Simulation summary

With HSE, we obtain for tetragonal TaNbCo2Si4 (P-4m2) (lattice fixed to that of TaNbCo2Al4) a calculated E_g of 0.00 eV.